DFT results

We ran r2SCAN+D3(BJ) on TiZr3SSe7 (space group P3m1) and found that its formation energy from the elements is -1.53 eV per atom.

We ran MACE-MPA-0 (machine-learned potential) on Y₆In₂N (space group No. 225) and found that its volume is 25.7 Å^3/atom.